Relaxed structures from a DFT study of Al on Y's site next to Si on Y's site in Y2O3 (Ia-3); on the Y site with 6 O at a mean 2.28 Å and the Y site with 6 O at a mean 2.28 Å

They can include metastable forms, forms that only their symmetry keeps from distorting, and reference structures, such as a clean host or a free molecule. Many lattices were held, and may come from another functional. Learned potentials proposed many of the starting structures, and made any amorphous part.

A supercell with the defect (1 Al, 96 O, 1 Si and 62 Y atoms, net moment 1 μB), relaxed in HSE06:
160
Lattice="0 -10.6089 -10.6089 -10.6089 10.6089 0 10.6089 0 -10.6089" pbc="T T T"
O 6.819 -6.694 -20.184
O 9.748 -9.37 -19.892
O 1.2 -0.875 -19.749
Y 7.623 -5.297 -18.574
Y -2.289 -0.023 -18.532
Y 5.277 -2.634 -18.24
Y 0.034 2.601 -18.232
O 9.24 -6.366 -17.411
O 3.921 -4.248 -17.406
O 6.356 -6.789 -17.295
O 1.034 -3.797 -17.29
O -1.059 -1.506 -17.273
O 1.374 1.035 -17.344
O 6.78 -3.911 -16.97
O 3.788 -1.373 -16.969
O -1.496 1.379 -16.968
Y 7.961 -7.602 -15.919
Y 5.31 -5.298 -15.926
Y 2.645 -3 -15.912
Y -2.655 -2.335 -15.886
Y -0.008 -0.009 -15.881
Y 5.309 0.002 -15.905
Y 2.65 2.303 -15.886
O 3.825 -6.72 -14.863
O -1.488 -3.951 -14.855
O 9.122 -3.899 -14.863
O 1.481 -1.388 -14.861
O -3.858 1.381 -14.858
O 4.261 -3.823 -14.536
O -4.266 -1.495 -14.517
O 6.388 -1.477 -14.513
O 1.036 1.479 -14.51
O -1.042 3.821 -14.532
O 6.679 -6.356 -14.42
O 1.385 -4.273 -14.41
O -1.398 -1.061 -14.4
O 3.936 1.049 -14.4
O 3.807 -9.713 -14.304
Y 5.301 -7.94 -13.604
Y -0.004 -2.672 -13.6
Y 3.002 -5.319 -13.264
Si -7.853 0.094 -13.259
Y -2.291 5.328 -13.278
Y -2.288 -5.364 -13.24
Y -3.027 -0.005 -13.249
Y 2.303 -0.001 -13.249
Y 7.676 -0.029 -13.234
Y 0.1 -8.124 -12.967
Y -5.341 -2.663 -12.923
Y 5.308 -2.649 -12.917
Y -0.005 2.659 -12.905
O 2.073 -9.355 -12.29
O -6.872 -0.847 -12.247
O 1.397 -6.461 -12.118
O -3.947 -4.251 -12.114
O 6.684 -4.256 -12.102
O 3.936 -1.037 -12.089
O -1.401 1.05 -12.113
O 1.381 4.282 -12.117
O 4.295 -6.776 -11.992
O -1.041 -3.862 -11.988
O 1.044 -1.495 -12.002
O -4.289 1.491 -11.99
O 6.458 1.486 -11.979
O 4.263 3.847 -11.984
O -1.054 6.784 -12.012
O -1.444 -6.785 -11.654
O 3.813 -3.93 -11.667
O 6.802 -1.388 -11.656
O -3.907 -1.378 -11.64
O 1.488 1.392 -11.65
O -1.489 3.934 -11.648
Y 2.709 -7.662 -10.672
Y 0.01 -5.351 -10.613
Y -5.313 -5.281 -10.603
Y 5.309 -5.296 -10.606
Y -2.642 -3.005 -10.609
Y 2.652 -2.31 -10.612
Y -8.156 -2.154 -10.637
Y -5.334 0.036 -10.591
Y -0.005 -0.002 -10.617
Y 5.32 -0.005 -10.593
Y 8.058 2.23 -10.579
Y -2.658 2.314 -10.616
Y 2.659 3.007 -10.607
Y 0.001 5.324 -10.625
Y -2.65 7.595 -10.627
Al -0.308 10.348 -10.44
O 1.502 -3.951 -9.575
O -1.489 -1.379 -9.596
O -6.824 1.377 -9.551
O 3.839 1.382 -9.566
O -3.817 3.923 -9.554
O 1.478 6.761 -9.565
O -1.515 9.251 -9.593
O 1.063 -6.865 -9.263
O -6.46 -1.471 -9.28
O -1.062 1.501 -9.253
O 1.046 3.854 -9.253
O -4.26 -3.796 -9.235
O 4.275 -1.5 -9.227
O 1.39 -1.04 -9.177
O -6.691 4.229 -9.159
O -4.249 6.789 -9.228
O -1.369 -4.269 -9.132
O -3.961 1.039 -9.142
O 6.731 1.045 -9.094
O 3.93 4.27 -9.117
O -1.381 6.365 -9.119
Y 0.044 -2.624 -8.262
Y 5.317 2.648 -8.306
Y -5.311 2.654 -8.29
Y -0.014 7.971 -8.299
Y 2.294 -5.339 -7.965
Y -7.674 0.017 -7.955
Y -2.318 -0.009 -7.967
Y 2.303 5.343 -7.976
Y 2.977 -0.042 -7.927
Y -2.995 5.296 -7.946
Y -0.01 2.67 -7.639
Y -5.297 7.94 -7.605
O 1.398 1.121 -6.899
O -3.968 -1.03 -6.809
O -1.379 4.265 -6.776
O -6.714 6.358 -6.787
O -3.913 9.548 -6.772
O 1.041 -3.904 -6.703
O -1.131 -1.492 -6.732
O -6.367 1.49 -6.678
O 4.278 1.471 -6.65
O -4.258 3.801 -6.679
O -1.483 1.367 -6.393
O 1.509 3.971 -6.39
O 3.885 -1.396 -6.333
O -9.125 3.891 -6.35
O -3.821 6.671 -6.346
Y 0.078 0.02 -5.36
Y 2.596 2.344 -5.351
Y -7.981 7.668 -5.353
Y -0.001 -5.273 -5.288
Y -2.633 -2.302 -5.314
Y -2.628 2.974 -5.293
Y -5.314 5.296 -5.291
Y 0.004 5.274 -5.281
Y -5.292 10.575 -5.321
O -3.788 1.363 -4.232
O 0.863 1.726 -4.218
O -6.804 3.932 -4.238
O -1.061 3.795 -3.881
O -6.335 6.797 -3.934
O -1.304 -1.011 -3.85
O -3.927 4.243 -3.812
O -9.225 6.523 -3.79
O 1.85 -0.966 -3.548
Y -5.283 2.653 -2.975
Y 0.031 -2.479 -2.848
Y -7.622 5.357 -2.657
O -1.183 0.806 -1.255
O -6.854 6.791 -1.053
O -10.058 9.178 -0.968
